According to WC, Au8NiPt (space group P4/m) (remark: doubtful: it includes the strain energy of another functional's geometry) has an alloy formation enthalpy from the I4/m parent compounds PtAu4 and NiAu4 of -1.493 meV per atom.